First-principles data

rev-vdW-DF2 run on bond-breaking step that turns adsorbed CHCHCHCH into adsorbed CHCHCCH plus hydrogen adatom on Hf/N-terminated HfN(100) (remark: this method missed its lab check) finished: barrier height from the adsorbed reactant to the transition state = 1.35 eV
RPBE//rev-vdW-DF2 run on reaction TiCpCl3* → TiCpCl2* + Cl* on Al-terminated γ-TiAl(110) precovered with 5.8 C2H5 per nm², 1.37 nm² cell (remark: the surface itself rearranges; the layer rearranges into a higher form than its reference, and a lower one may exist; may include a further rebuilding of the surface; a lower path, on which other bonds change too, may exist; the reactant is unbound in this method, so this means little) finished: barrier height from the adsorbed reactant to the transition state = 2.15 eV
rev-vdW-DF2 run on elementary step SiF4* → SiF3* + F* on RuSi(110) (CsCl structure, Ru/Si termination) precovered with 12.3 F nm⁻², 0.97 nm² cell (remark: this method missed its lab check on clean surfaces' barriers; the surface itself rearranges; the layer rearranges into a lower form than its reference; an adsorbed state may be short-lived; the layer has a lower arrangement that the search missed; counts from the reactant's rearranged layer; may include a further rebuilding of the surface) finished: barrier height from the adsorbed reactant to the transition state = 2.10 eV
r2SCAN+rVV10//rev-vdW-DF2 run on reaction Rh(CH2CHCH2)(CO)2* → Rh(CH2CCH2)(CO)2* + H* on Si-terminated MnP-type RhSi(011) (axes b < a < c) precovered with 7.6 CH3 per nm², 1.58 nm² cell (remark: the same calculation in rev-vdW-DF2 missed its lab check on clean surfaces' barriers; the layer rearranges into a higher form than its reference, and a lower one may exist; the barrier may be far too high, as the path may not begin at the reactant's lowest pose; the search may have missed a lower arrangement of the layer; the barrier may be too low, as DFT didn't follow the whole path) finished: barrier height from the adsorbed reactant to the transition state = 2.17 eV
RPBE//rev-vdW-DF2 run on the reaction SiH3N(CH3)2* → SiH2N(CH3)2* + H* on Si-terminated C54-TiSi2(111) precovered with 1.7 C6H6 per nm², 1.82 nm² cell finished: barrier height from the adsorbed reactant to the transition state = 0.07 eV
r2SCAN+rVV10//rev-vdW-DF2 run on reaction Ru(dmbd)(CO)3* → Ru(CO)3* + dmbd* on Ru(10-15) precovered with 1.2 dmbd per nm², 1.69 nm² cell, dmbd: 2,3-dimethylbutadiene (remark: the same calculation in rev-vdW-DF2 missed its lab check on clean surfaces' barriers; an adsorbed state may be short-lived) finished: barrier height from the adsorbed reactant to the transition state = 0.33 eV
rev-vdW-DF2 run on the reaction Al(N(CH3)2)2I* → Al(N(CH3)2)I* + N(CH3)2* on Al-terminated D023-ZrAl3(110) (remark: this method missed its lab check) finished: barrier height from the adsorbed reactant to the transition state = 0.65 eV, apparent activation energy relative to the gas-phase reactant = -2.45 eV
rev-vdW-DF2 run on reaction Al(iPr-amd)Cl2* → Al(iPr-amd)Cl* + Cl* on Al-terminated NiAl(100), iPr-amd: N,N'-diisopropylacetamidinate (remark: this method missed its lab check) finished: barrier height from the adsorbed reactant to the transition state = 0.36 eV, apparent activation energy relative to the gas-phase reactant = -2.27 eV